DFT results

HSE06 hybrid DFT predicts that Cr incorporated on the Ti sublattice (Cr_Ti) in anatase TiO₂ (charge +1, spin 1/2, about Cs symmetry, nucleus: O with 2 Ti at 1.93 to 1.96 Å and 1 Cr at 1.98 Å, 1.98 Å from the atom with the most spin) has a site-projected net spin of p character (PAW sphere) of -0.015 electrons.

DFT-LDA gives polar orthorhombic (Pca21) HfO₂ with Tb on 12.5% of the cation sites and compensating vacancies on 3.12% of the O sites (stress-free, single Hf₂₈Tb₄O₆₂ special quasirandom structure, collective polarization reversal through the Pbcm intermediate with oxygen crossing the cation planes) (remark: not checked against measurements) a polarisation switching barrier of 175.7 meV per formula unit, an E_reversed − E_initial (dopants fixed in place) of 23.0 meV per formula unit and a c-axis spontaneous polarization, half the polarization change on switching of 70.4 μC cm⁻².

PBEsol on HSE06 geometries gives the Sn–N complex (Sn_Hf–Nᵢ) in monoclinic HfO₂ (P2₁/c, #14) (charge +2, spin 1/2, about C1 symmetry, nucleus: N with 2 O at 1.34 to 1.37 Å and 4 Hf at 2.38 to 2.94 Å, part of the defect and with the most spin) a ¹⁴N isotropic hyperfine coupling constant of 25.7 MHz, an axial part b of the ¹⁴N hyperfine interaction (A∥ = a_iso + 2b) of 37.1 MHz, a ¹⁴N quadrupole coupling constant e²qQ/h of 5.04 MHz and a net spin within the atom's Voronoi cell of 0.596 electrons.

DD-PBE0 on r²SCAN geometries gives Zr_i in amorphous Si₃N₄ (energetically preferred site of each cell, arithmetic mean over cells) (remark: not checked against measurements; a learned potential made the glass; the guest binds to a flaw of the glass in some cells) a trap level E_t − E_v (+4/+2) of 1.45 eV and a trap level E_t − E_v (+2/0) of 2.23 eV.

r²SCAN+rVV10 predicts that one H2 molecule in Zr₂Al₂O₇ in non-crystalline form (at one cell's bottleneck, in a ring of 2 Al, 3 Zr and 5 O atoms, centred 1.23 Å from the nearest atom of the undisturbed glass, closest contact H to O 1.71 Å, at the transition state) (remark: a learned potential made the glass; bonds of the glass change; for the intact gas, which may also react with the glass; one of the path's saddles is unconfirmed, so the barrier may be too low; a lower path may be missing) has a guest harm. vib. freq. (highest, glass fixed) of 4070 cm-1, a 2nd highest harmonic frequency of the guest (host atoms fixed) of 1140 cm-1, a harmonic vibrational frequency of the guest's 3rd highest mode with the glass atoms frozen of 930 cm-1, a harmonic wavenumber ν̃ of the 4th highest guest mode in a rigid glass matrix of 690 cm-1 and a harmonic wavenumber ν̃ of the 5th highest guest mode in a rigid glass matrix of 470 cm-1.

r²SCAN+rVV10 predicts that P/AlN(101̄0) (single adatom, bare surface) (remark: this method missed its lab check on barriers; the search for paths was incomplete; assumes that the spin changes freely along the path) has a minimum activation energy for surface diffusion by hopping of 1.318 eV.

PBEsol on HSE06 geometries gives Cu incorporated on the Si sublattice (Cu_Si) in 3C-SiC (3C polytype, charge -2, spin 1/2, about C1 symmetry, nucleus: Cu with 4 C at 2.01 to 2.04 Å, part of the defect and with the most spin) (remark: transition-metal guests' couplings missed their lab check; the orbital term is left out, and may be large) a dipolar ⁶³Cu hyperfine coupling A_dip (A∥ = A_iso + 2A_dip) of -37.0 MHz.

LC-ωPBE-D3(BJ)/SMD//B3LYP-D4 predicts that the aqueous cleavage of the Si-H bond of SiH-H on an edge of a ten-atom cage cut from silicon and capped with H, as on a (100) face (a cluster model of silicon) by water (helped by H3PO4) (1 M etchant, +3 explicit H2O, direct reaction, no adduct formed) (remark: this method missed its lab check) has a reactant-complex free energy at 25 °C, referenced to the free reactants of 21.3 kJ mol⁻¹, a Gibbs energy of the activated complex minus that of the isolated reactants at 25 °C (Si–O formation and Si–H rupture with 4-fold hydrogen transfer) of 134.6 kJ mol⁻¹ and a free energy of the product complex with respect to the isolated reactants at 25 °C of -17.1 kJ mol⁻¹.

HISS predicts that H interstitial in the interfacial region of HfO₂ on Ga-terminated (001) GaAs (0.1 Å into the GaAs from interface 2, the lower cation-terminated (001) face of GaAs against HfO2, bonded to 1 O at charge +1, bonded to 1 Ga + 1 Hf at charge -1) (remark: one site in one model; shallow levels aren't counted) has a stable charge state at the VBM of GaAs of 1 e and a lowest-energy charge state with the Fermi level at the GaAs CBM of -1 e.

PBEsol ΔSCF on r²SCAN+rVV10 geometries predicts that a C atom (in C3H9Si; bonded to 3 H and Si; one of 3 alike) of reacted SiMe3Cl (split into C3H9Si (on O) and Cl (with no bond to the surface)) on amorphous Ta₂O₅ with 4.7 OH groups/nm² (adsorbate coverage of 0.79 per nm²) (remark: not checked against measurements; one small patch, and a learned potential made the glass; the surface is metastable, as it has a lower form; other products may be lower) has a C 1s XPS chemical shift vs. C bonded to 3 H and one Si in gas-phase TMCS of -1.96 eV.

RPBE//r²SCAN+rVV10 predicts that the removal of one surface atom as TiBr4(g) on TiO₂-terminated tetragonal SrTiO₃ (001), bare before modification, with 2.5 O/nm² substituted by 2 Br each (A = 1.21 nm² per surface cell) (remark: not checked against measurements; a rebuilt layer, which a real surface needn't reach; an upper bound) has a minimum removal energy over the sites sampled, any ligands coming from the surface of 2.27 eV.

B3LYP-D4/C-PCM with 12 explicit outer waters gives the [Hf(C₄H₆NO₄)(OH)₃(H₂O)₂] species in an aqueous medium (octahedral, singlet, ligand bound by 1 carboxyl O, protonated at amine N; ligand, in any protonation state: L-aspartate) a mean Hf–O_carboxyl distance of 2.155 Å, a mean Hf–OH bond distance of 2.026 Å, an average Hf–O_w bond distance of 2.278 Å, a number of solute–outer water hydrogen bonds with the solute as donor of 4 and a number of solute–outer water hydrogen bonds with the solute as acceptor of 7.